Formula; Case; Functional; Remark; Initial mean ICOHP of intact Al–Ni backbonds, surface Al later bonded to 1 added Cl [eV]; ⟨ICOHP⟩ of intact Al–Ni backbonds, after modification, surface Al with 1 added Cl [eV]
Cl-covered NiAl(110) at a coverage of 4.3 Cl atoms/nm², starting from the clean surface; A = 0.92 nm² per surface cell; r2SCAN+rVV10; from a provisional projection; -1.42; -1.33